Computed values

[r2SCAN] AlN (P63mc), hexagonal wurtzite, stretched by the same strain along both axes in (11-20), thickness unconstrained: strain energy at 0.8% biaxial strain = 1.8 meV per atom, strain energy at 2% biaxial strain = 11.1 meV per atom, strain energy at 4% biaxial strain = 44.3 meV per atom, strain energy at 6% biaxial strain = 98.5 meV per atom, strain energy at 8% biaxial strain = 171.5 meV per atom, strain energy at 10% biaxial strain = 261.0 meV per atom